Compound & Method & Remark & Effective work function of the metal on the dielectric [eV] \\
\hline
FeIr–hafnium oxide interface & DFT-r2SCAN & a learned potential made the glass; this method failed a lab check: effective work function on HfO₂ & 4.531 \\
largely disordered ScSr–alumina interface, with 7 O/nm² at the interface & DFT-r2SCAN & a learned potential made the glass; this method failed its lab check & 3.139 \\
Ni3Cd on amorphous Al2O3 & DFT-r2SCAN & a learned potential made the glass; this method failed a lab check: effective work function on HfO₂ & 4.175 \\
crystalline Ru3Pd on amorphous Al2O3 with 7 O/nm² between them & DFT-r2SCAN & a learned potential made the glass; this method failed its lab check & 6.180 \\
crystalline triniobium aluminide–zirconia interface, with 2 O/nm² at the interface & DFT-r2SCAN & a learned potential made the glass; this method failed its lab check & 3.632 \\
La$_3$Ti–hafnium silicate interface & DFT-r2SCAN & a learned potential made the glass; this method failed a lab check: effective work function on HfO₂ & 3.655 \\
MnTa–zirconia interface & DFT-r2SCAN & a learned potential made the glass; this method failed a lab check: effective work function on HfO₂ & 3.881 \\
Pt$_3$Re–alumina interface & DFT-r2SCAN & a learned potential made the glass; this method failed a lab check: effective work function on HfO₂ & 5.257 \\